First-principles data

| compound | symmetry | theory | result |
|---|---|---|---|
| CsMgAt3 | P63/mmc, hexagonal | r2SCAN+rVV10 | mean Bader atomic volume of cesium 42.5 Å^3; mean Bader atomic volume of magnesium 6.8 Å^3; mean Bader atomic volume of astatine 55.9 Å^3 |
| SrCaPd2Ga2 | P-3m1, trigonal | r2SCAN | mean Bader atomic volume of strontium 20.1 Å^3; mean Bader atomic volume of calcium 13.7 Å^3; mean Bader atomic volume of palladium 29.0 Å^3; mean Bader atomic volume of gallium 22.5 Å^3 |
| Hf2MoAl | P4/mmm | r2SCAN | mean Bader atomic volume of hafnium 15.9 Å^3; mean Bader atomic volume of molybdenum 22.9 Å^3; mean Bader atomic volume of aluminum 18.9 Å^3 |
| Sc6RhGa5 | Cmmm, orthorhombic | r2SCAN | mean Bader atomic volume of scandium 11.7 Å^3; mean Bader atomic volume of rhodium 26.8 Å^3; mean Bader atomic volume of gallium 24.5 Å^3 |
| Cs8OI3Br3 | R-3m, rhombohedral | r2SCAN+rVV10 | mean Bader atomic volume of cesium 40.4 Å^3; mean Bader atomic volume of oxygen 20.9 Å^3; mean Bader atomic volume of iodine 61.5 Å^3; mean Bader atomic volume of bromine 48.1 Å^3 |
| Zr3ON | R-3, rhombohedral | r2SCAN | mean Bader atomic volume of zirconium 16.6 Å^3; mean Bader atomic volume of oxygen 10.7 Å^3; mean Bader atomic volume of nitrogen 11.8 Å^3 |
| LaAcNi2Sb2 | P-3m1, trigonal | r2SCAN | mean Bader atomic volume of lanthanum 22.8 Å^3; mean Bader atomic volume of actinium 26.2 Å^3; mean Bader atomic volume of nickel 18.9 Å^3; mean Bader atomic volume of antimony 30.8 Å^3 |
| Cs2CuNi3F12 | R-3m, rhombohedral | r2SCAN+U | mean Bader atomic volume of cesium 35.9 Å^3; mean Bader atomic volume of copper 7.0 Å^3; mean Bader atomic volume of nickel 7.9 Å^3; mean Bader atomic volume of fluorine 13.4 Å^3 |
| ScHf2Ga2 | P4/mbm, tetragonal | r2SCAN | mean Bader atomic volume of scandium 12.4 Å^3; mean Bader atomic volume of hafnium 18.9 Å^3; mean Bader atomic volume of gallium 23.5 Å^3 |
| C11H11N9O3 | P-1, triclinic | r2SCAN+rVV10 | mean Bader atomic volume of carbon 7.4 Å^3; mean Bader atomic volume of hydrogen 4.6 Å^3; mean Bader atomic volume of oxygen 17.4 Å^3; mean Bader atomic volume of nitrogen 13.7 Å^3 |
| Sc6P2S3 | C2/m, monoclinic | r2SCAN | mean Bader atomic volume of scandium 13.3 Å^3; mean Bader atomic volume of phosphorus 28.1 Å^3; mean Bader atomic volume of sulfur 25.2 Å^3 |
| TlGaOS | Pca21, orthorhombic | r2SCAN+rVV10 | mean Bader atomic volume of thallium 29.2 Å^3; mean Bader atomic volume of gallium 10.1 Å^3; mean Bader atomic volume of oxygen 15.3 Å^3; mean Bader atomic volume of sulfur 28.4 Å^3 |
| C16H13BrO2S | P-1, triclinic | r2SCAN+rVV10 | mean Bader atomic volume of carbon 10.4 Å^3; mean Bader atomic volume of hydrogen 6.3 Å^3; mean Bader atomic volume of oxygen 16.1 Å^3; mean Bader atomic volume of sulfur 16.4 Å^3; mean Bader atomic volume of bromine 33.2 Å^3 |
| RbLaHgTe3 | Cmcm | r2SCAN+rVV10 | mean Bader atomic volume of rubidium 29.4 Å^3; mean Bader atomic volume of lanthanum 23.3 Å^3; mean Bader atomic volume of mercury 27.5 Å^3; mean Bader atomic volume of tellurium 47.2 Å^3 |
| BaAsH | P21/m | r2SCAN+rVV10 | mean Bader atomic volume of barium 29.0 Å^3; mean Bader atomic volume of arsenic 40.3 Å^3; mean Bader atomic volume of hydrogen 8.4 Å^3 |
| YPd4In | F-43m, cubic | r2SCAN | mean Bader atomic volume of yttrium 14.9 Å^3; mean Bader atomic volume of palladium 18.2 Å^3; mean Bader atomic volume of indium 20.0 Å^3 |